DFT results

Zn2AgCa3 [P4/mmm]; r²SCAN; plasma frequency 5.74 eV; rms Fermi velocity 6.73 ×10⁵ m/s; resistivity times mean free path 11.1 ×10⁻¹⁶ Ω m²; lowest plasma frequency 5.68 eV; highest plasma frequency 5.78 eV; resistivity times mean free path along best axis 10.9 ×10⁻¹⁶ Ω m²
CoMoP [P-62m]; r²SCAN; plasma frequency 2.09 eV; rms Fermi velocity 2.00 ×10⁵ m/s; resistivity times mean free path 24.7 ×10⁻¹⁶ Ω m²; lowest plasma frequency 2.02 eV; highest plasma frequency 2.12 eV; resistivity times mean free path along best axis 23.9 ×10⁻¹⁶ Ω m²
Ag3Cl2F3 [Cm]; r²SCAN; plasma frequency 1.66 eV; rms Fermi velocity 2.28 ×10⁵ m/s; resistivity times mean free path 47.6 ×10⁻¹⁶ Ω m²; lowest plasma frequency 0.46 eV; highest plasma frequency 2.78 eV; resistivity times mean free path along best axis 18.4 ×10⁻¹⁶ Ω m²
ZnNbTi [C2/m]; r²SCAN; plasma frequency 3.67 eV; rms Fermi velocity 3.71 ×10⁵ m/s; resistivity times mean free path 14.8 ×10⁻¹⁶ Ω m²; lowest plasma frequency 2.52 eV; highest plasma frequency 4.96 eV; resistivity times mean free path along best axis 9.09 ×10⁻¹⁶ Ω m²
InAuLaCa [F-43m]; r²SCAN; plasma frequency 4.67 eV; rms Fermi velocity 5.73 ×10⁵ m/s; resistivity times mean free path 14.5 ×10⁻¹⁶ Ω m²
Ni6MoTi [Pmm2]; r²SCAN; plasma frequency 3.19 eV; rms Fermi velocity 2.46 ×10⁵ m/s; resistivity times mean free path 13.5 ×10⁻¹⁶ Ω m²; lowest plasma frequency 2.64 eV; highest plasma frequency 3.68 eV; resistivity times mean free path along best axis 10.1 ×10⁻¹⁶ Ω m²
Ag6Ca5Ba [Cmmm]; r²SCAN; plasma frequency 4.51 eV; rms Fermi velocity 5.36 ×10⁵ m/s; resistivity times mean free path 14.0 ×10⁻¹⁶ Ω m²; lowest plasma frequency 4.44 eV; highest plasma frequency 4.58 eV; resistivity times mean free path along best axis 13.6 ×10⁻¹⁶ Ω m²
Fe3Nb [R-3m]; r²SCAN; plasma frequency 2.50 eV; rms Fermi velocity 1.72 ×10⁵ m/s; resistivity times mean free path 15.8 ×10⁻¹⁶ Ω m²; lowest plasma frequency 1.94 eV; highest plasma frequency 2.73 eV; resistivity times mean free path along best axis 13.7 ×10⁻¹⁶ Ω m²